First-principles data

[detailed balance with unit sticking on rev-vdW-DF2] AlH₂F adsorbed on Al-terminated D023-ZrAl₃(110) (remark: this method missed its lab check on binding energies): log10 of the desorption rate constant in s⁻¹ (200 °C) = -4.0, log10 of the desorption rate constant in s⁻¹ (300 °C) = -0.4, log10 of the desorption rate constant in s⁻¹ (400 °C) = 2.2
[r2SCAN] orthorhombic palladium monosilicide (PdSi) (Pnma), (101) slab, MnP-type structure (b < a < c), 16.5 Å slab relaxed in a 1×1 cell, cleaved between atomic planes 0.85 Å apart, Si-terminated on both sides, Pd atom 0.59 Å below the outermost atom: outward displacement from the bulk site = -0.10 Å, lateral displacement from the bulk site = 0.03 Å, Bader charge = -0.54 e, shortest Pd-Si distance = 2.477 Å
[RPBE//r²SCAN+rVV10] initially bare 4H-SiC(11-20), after adsorbing 7.5 F per nm², removal of one surface atom as SiF(g), 1.07 nm² cell (remark: not checked against measurements; an upper bound): removal energy (at the easiest site found, with any ligands taken from the surface) = 3.25 eV
[HSE06] magnesium aluminium oxide spinel, Wᵢ, chemical potentials referenced to the elemental phases (remark: a lower state may be missing; the guest may have taken a host atom's site; a hybrid suits this metal reservoir poorly; not checked against measurements): formation energy with Fermi level at valence band top (charge +5) = -7.49 eV
[RPBE on r²SCAN geometries] cubic trinickel silicide (Ni₃Si) (Pm-3m), Co diffusing by the vacancy mechanism, Ni-site substitutional–vacancy pair, vacancy also on the Ni site (remark: the same calculation in r2SCAN missed its lab check; an upper bound): activation energy of diffusion at a fixed vacancy concentration = 0.97 eV
[PBEsol] hexagonal lanthanum sesquioxide (P-3m1), Ta interstitial migration, path: the lowest for long-range travel within one plane, charge +2 (remark: a rival form or path lies close; the supercell may bias an open shell's anisotropy; not checked against measurements): lowest principal value of the saddle's elastic dipole less the ground state's orientation average (positive if it expands the crystal) = 8.5 eV, middle principal value of the saddle's elastic dipole less the ground state's orientation average (positive if it expands the crystal) = 11.2 eV, highest principal value of the saddle's elastic dipole less the ground state's orientation average (positive if it expands the crystal) = 14.2 eV
[r2SCAN] Pd substituted for Cu at the (211) twin boundary of θ-phase CuAl₂, area per solute atom of 0.74 nm² (remark: not checked against measurements): Rice-Wang change in the work of separation per solute atom (negative if embrittling) (solute at its most stable site on either fracture surface) = -0.02 eV, change in the work of separation per area (solute at its most stable site on either fracture surface) = 0.00 J/m², free-surface segregation energy from a substitutional site in bulk CuAl2 (negative if bound) (solute at its most stable site on either fracture surface) = -0.19 eV
[HISS] an O vacancy with added S near the interface of amorphous Al2O3 on amorphous InGa3Zn2O8, 0.7 Å into the amorphous Al2O3 from interface 1 (remark: one site in one model; the passivant doesn't stay bonded at the defect; the defect moves or rebonds away from this site; includes a wider rearrangement of the stack; an unsure charge correction; its depth differs with its charge; the same calculation in HSE06 missed its lab check): transition level above valence band of amorphous InGa3Zn2O8 (+6/+2) = 2.21 eV
[rev-vdW-DF2] the reaction Ru(tmm)(CO)3* + O* → Ru(CH2C(CH)CH2)(CO)3* + OH* on Ru(10-15) precovered with 8.9 O per nm², 1.69 nm² cell, tmm: trimethylenemethane (remark: this method missed its lab check on clean surfaces' barriers; the layer has a lower arrangement that the search missed; the barrier may be far too high, as the path may not begin at the reactant's lowest pose; the layer rearranges into a higher form than its reference, and a lower one may exist; the search may have missed a lower arrangement of the layer; the clean surface's cell may differ in width; the clean surface's value is doubtful): energy of the transition state less that on the clean surface, both relative to the gas = 3.05 eV
[r²SCAN with a full core hole] amorphous InGaZnO4 (cooled at 3 K/ps), O atom (neighbours Ga at 1.90 Å (which has 4 O), Zn at 1.95 Å (4 O), In at 2.18 Å (5 O), In at 2.36 Å (6 O); 2.63 Å from the defect) at an O vacancy (charge 0; the missing O was bonded to 1 In, 1 Ga and 2 Zn; nearest metals Ga at 1.5 Å, Zn at 1.5 Å, In at 2.2 Å, Zn at 2.5 Å and Zn at 3.6 Å), 1 eV broadening, energy scale calibrated to ZnO's measured peak (remark: not checked against measurements; a learned potential made the glass): peak cross-section of the O K-edge absorption (1st of 2 peaks) = 0.98 Mb, peak cross-section of the O K-edge absorption (2nd of 2 peaks) = 1.06 Mb
[PBEsol + harmonic transition-state theory on rescaled r²SCAN geometries and vibrations] orthorhombic iridium monosilicide (IrSi) (Pnma), F interstitial migration, ground state F_Si with the Si atom pushed out, slow axis [001] (remark: not checked against measurements; the barrier along one axis is at rougher settings; one hop wasn't confirmed by a DFT saddle, so a barrier may be higher; most of the impurity would be trapped at vacancies, so a measured diffusivity would be lower): log10 of the diffusivity in m²/s (100 °C) = -22.7, log10 of the diffusivity in m²/s (400 °C) = -15.2, log10 of the diffusivity in m²/s (800 °C) = -11.8, activation energy of diffusion (Arrhenius slope at 400 °C) = 1.24 eV, log10 of the diffusion prefactor D0 in m²/s (400 °C) = -5.9
[DD-PBE0 on HSE06 geometries] monoclinic hafnium(IV) oxide, nearest-neighbor C_{O}–Lu_{Hf} pair, net charge 0, electron spin 1/2, host O site with 3 bonds to Hf averaging 2.08 Å, symmetry close to C1: net spin on all the C atoms = 0.72 electrons, net spin on all the Hf atoms = 0.07 electrons, net spin on all the Lu atoms = 0.00 electrons, net spin on all the O atoms = 0.21 electrons
[optB88-vdW//rev-vdW-DF2] RhCl₃(ad) → RhCl₂(ad) + Cl(ad) on Al/Rh-terminated RhAl(110) precovered with 11.9 × 10¹⁴ H atoms/cm², in-plane cell area 1.01 nm² (remark: the same calculation in rev-vdW-DF2 missed its lab check on clean surfaces' barriers; any barrier to entering the layer is left out): energy of the transition state relative to the gas-phase reactant = -4.12 eV
[r2SCAN] amorphous In-Ga mixed oxide with a molar In-to-Ga ratio of 2:1, Ga atom (with a share of the trapped electrons; neighbours O at 1.93, 1.93, 2.01 and 2.05 Å; nearest metal In at 2.86 Å; 1.86 Å from the defect) at an O vacancy (charge 0; the missing O was bonded to 1 In and 2 Ga; nearest metals In at 1.5 Å, Ga at 1.9 Å, In at 3.2 Å, Ga at 3.2 Å and Ga at 3.4 Å) (remark: such values missed their lab check; a learned potential made the glass; includes a lasting rearrangement of the glass): quadrupole coupling C_Q of ⁷¹Ga = -12.0 MHz, field-gradient asymmetry η = 0.52
[LAK on r²SCAN geometries] amorphous In-Ga-Zn-O (In:Ga:Zn = 1:1:2), Ga atom (bonded to 4 O; 3.59 Å from the defect) (the lower in coupling of 2 such) at an O vacancy holding two H (charge 0; as two H on metals; the missing O was bonded to 1 In, 1 Ga and 2 Zn; nearest metals In at 2.1 Å, Zn at 2.1 Å, Zn at 2.1 Å, Ga at 2.5 Å and Zn at 3.4 Å) (remark: such values missed their lab check; a learned potential made the glass): quadrupole coupling C_Q of ⁷¹Ga = -11.0 MHz
[LDA] parallel bilayer of H-WTe2 on GaS sliding from AbbA BcB to AbbA CaC stacking, stacking listed bottom to top, anions in uppercase, layers strained to a common in-plane lattice constant (remark: not checked against measurements; the LDA lacks long-range dispersion): interlayer binding energy (in AbbA CaC stacking) = 11.30 meV/Å²